InScN2 in P-3m1, no. 164, P-3m1 configuration, 25% heteroatomic pairs by GGA-PBEsol -> E_form -0.9 eV/atom
RbNaBi2Ti4O12 in Amm2, no. 38, with the lattice vectors of KNaBi2Ti4O12 by HSE06 hybrid DFT -> calculated Eg 4.0 eV
Ti3Pb in Pm-3m by PET-OMat-S (machine-learned potential) -> G_VRH 27.36 GPa, VRH-averaged elastic modulus E 75.47 GPa, C11 112.3 GPa, C12 99.89 GPa, C44 64.41 GPa, ν (Hill average) 0.379
V4Zr in I4/m by PET-OMat-S (machine-learned potential) (remark: without LO-TO splitting) -> maximum zone-center phonon frequency (no LO-TO splitting) 222 cm⁻¹